Calculated properties

r2SCAN on HSE06 geometries run on wurtzite GaN, defect pair of substitutional sulfur on the nitrogen site and a gallium-site vacancy, charge +1, spin 3/2, about C3v symmetry, nucleus: Ga with 4 N at 1.93 to 1.94 Å, 1.94 Å from the atom with the most spin, mean of 3 alike (remark: the ground state is unsure) finished: e²qQ/h for ⁶⁹Ga = 10.1 MHz, Voronoi atomic spin population ρ = -0.003 electrons
r2SCAN on HSE06 geometries run on β-Ga2O3, defect pair of substitutional aluminum on the gallium site and substitutional lithium on the gallium site, charge 0, spin 1, on the Ga site with 4 O at a mean 1.84 Å and the Ga site with 6 O at a mean 2.00 Å, about C1 symmetry, nucleus: Ga with 4 O at 1.81 to 1.89 Å, 1.89 Å from the atom with the most spin finished: e²qQ/h for ⁶⁹Ga = -22.4 MHz, Voronoi atomic spin population ρ = -0.007 electrons